DFT results

- gas-phase reaction In(thd)3 → In(thd)2 + thd, thd: 2,2,6,6-tetramethyl-3,5-heptanedionato: a collision-limit estimate on r²SCAN-D4//PBE0-D3(BJ) (remark: not checked against measurements) log10 of an upper bound on the high-pressure rate constant in s⁻¹ (200 °C) -18.5, log10 of an upper bound on the high-pressure rate constant in s⁻¹ (300 °C) -11.2, log10 of an upper bound on the high-pressure rate constant in s⁻¹ (400 °C) -6.1
- an isolated pair of neutral Ag and Tl atoms, lowest electronic state found, relative to the separate atoms: scalar-relativistic r²SCAN (remark: not checked against measurements; lacks spin-orbit coupling, which matters here) interaction energy (1.2 Å apart) 136.1 eV, interaction energy (1.3 Å apart) 89.52 eV, interaction energy (1.4 Å apart) 58.59 eV, interaction energy (1.5 Å apart) 37.80 eV, interaction energy (1.6 Å apart) 24.21 eV, interaction energy (1.8 Å apart) 8.957 eV
- cluster of 4 Pt atoms on Si(111) with each top Si atom bonded to one CH3, most favorable adsorption geometry found, cluster unreacted with the surface: r²SCAN+rVV10 (remark: this method missed its lab check; rests on an intact structure that is metastable against reacting with the surface) energy per atom relative to the bulk metal 2.85 eV, binding energy per atom against free atoms (positive if bound) 3.26 eV, energy to split into adsorbed clusters of 2 and 2 atoms 3.52 eV
- Si-site Mg in free-standing MoSi2N4 single layer: r²SCAN+rVV10 + SOC (remark: such values missed their lab check) transition level above valence band (0/-1) 0.43 eV, transition level below conduction band (0/-1) 1.47 eV, transition level relative to the vacuum level (0/-1) -5.05 eV
- amorphous InGaZnO_x (In/Ga/Zn molar ratio 2/3/1), Zn atom (bonded to 4 O; to 5 O without the defect; 2.54 Å from the defect) at interstitial H (charge -1; as a hydroxyl; nearest metals Zn at 2.5 Å, Ga at 2.6 Å, In at 2.8 Å, In at 2.9 Å and In at 3.0 Å): DFT-r2SCAN (remark: not checked against measurements; a learned potential made the glass; metals trap two of the electrons, and in HSE06 such forms are almost never as stable as charge +1; includes a lasting rearrangement of the glass; without the cell's charged background, about 0.2 eV higher per unit of positive charge; with the core hole its sign may differ) initial-state Zn 1s binding-energy shift (relative to its element's mean in the defect-free film) 0.11 eV, initial-state Zn 1s binding-energy shift (relative to the same atom without the defect) -0.06 eV
- isolated neutral Si–As atom pair, lowest state found, E(AB) − E(A) − E(B): scalar-relativistic r²SCAN (remark: not checked against measurements) interaction energy (1.1 Å apart) 48.97 eV, interaction energy (1.2 Å apart) 31.87 eV, interaction energy (1.3 Å apart) 19.92 eV, interaction energy (1.4 Å apart) 11.55 eV, interaction energy (1.5 Å apart) 5.783 eV, interaction energy (1.6 Å apart) 1.919 eV
- gas-phase BN homolysis to N and B, parent molecule: boron mononitride: r²SCAN-D4//ωB97X-D3(BJ) (remark: not checked against measurements) bond dissociation energy at 0 K 4.79 eV
- Rh (Fm-3m), adsorbed atomic O on the (111) surface, 13.1 Å terraces separated by type-A steps on unreconstructed (557), with one step-bound O for every 8.0 Å of step, each attached to 2 edge Rh: DFT-PBEsol (remark: converged only to about 0.04 eV) change in the work function from the clean surface's 0.32 eV
- amorphous InGaZnO4 quenched at 270 K/ps, Ga atom (bonded to 5 O; to 4 O without the defect; 3.84 Å from the defect) at an O vacancy holding one H (charge -1; as H on metal; the missing O was bonded to 1 In and 2 Ga; nearest metals Ga at 1.7 Å, Ga at 1.8 Å, In at 2.5 Å, Ga at 3.4 Å and Zn at 3.4 Å): DFT-r2SCAN (remark: not checked against measurements; a learned potential made the glass; metals trap two of the electrons, and in HSE06 such forms are almost never as stable as charge +1; includes a lasting rearrangement of the glass; without the cell's charged background, about 0.2 eV higher per unit of positive charge; with the core hole its sign may differ) initial-state Ga 1s binding-energy shift (relative to its element's mean in the defect-free film) 0.15 eV, initial-state Ga 1s binding-energy shift (relative to the same atom without the defect) -0.26 eV
- the reaction CH3C* → CH3* + C* on Al-terminated Al3Ti(110): harmonic transition-state theory on optB88-vdW//rev-vdW-DF2 (remark: the same calculation in rev-vdW-DF2 missed its lab check on barriers) log10 of the forward rate constant in s⁻¹ (200 °C) -5.2, log10 of the forward rate constant in s⁻¹ (300 °C) -2.0, log10 of the forward rate constant in s⁻¹ (400 °C) 0.2
- the gas-phase dissociative ionization e⁻ + Nb(NtBu)F3 → NbF3 + NtBu⁺ (rearranged) + 2 e⁻: ωB97M-V//ωB97X-D3(BJ) (remark: not checked against measurements; a ground state's spin is unsure) thermochemical threshold energy at 0 K 11.51 eV
- cubic BAs (F-43m), Cl on As's site, neutral, 2 unpaired electrons, 1e20 defects/cm³: PBEsol (partly with r²SCAN force constants) + T-matrix and Boltzmann transport (remark: the same calculation in r2SCAN missed its lab check; leaves out scattering by the defect's spin or reorientation; from a small supercell, whose images affect the defect strongly) mean phonon-defect scattering rate (1.5 THz) 0.80 ns⁻¹, mean phonon-defect scattering rate (2 THz) 2.7 ns⁻¹, mean phonon-defect scattering rate (3 THz) 57 ns⁻¹, mean phonon-defect scattering rate (4 THz) 73 ns⁻¹, mean phonon-defect scattering rate (6 THz) 57 ns⁻¹, mean phonon-defect scattering rate (8 THz) 50 ns⁻¹
- RhCl3 + SiCl3 → RhCl2 + SiCl4 (abstraction, gas phase): r²SCAN-D4//ωB97X-D3(BJ) (remark: the same calculation in ωB97M-V missed its lab check on transition metals' reaction enthalpies; a ground state's spin is unsure) reaction enthalpy at 298 K -220.8 kJ/mol
- the gas-phase dissociative electron attachment e⁻ + PMe2(NCO) → PMe2⁻ + NCO: r²SCAN-D4//ωB97X-D3(BJ) (remark: not checked against measurements) thermochemical threshold energy at 0 K 3.24 eV
- w-AlN:Sc with Sc at 16.7% of cation sites, (0001)-oriented film at 0% biaxial strain, single Al40Sc8N48 special quasirandom structure: r²SCAN+rVV10 volume per cation site 21.88 Å³, c/a ratio 1.571, mean internal parameter u 0.3871, mean in-plane stress (positive if tensile) 0.0 GPa
- freestanding (100)-oriented film of rocksalt GaN (Fm-3m, 6 cation layers thick), no adsorbates: HSE06 on r²SCAN+rVV10 geometries (remark: not checked against measurements; the k-mesh can miss a band edge) electron affinity (from the bulk band edge, mean of both faces) 3.29 eV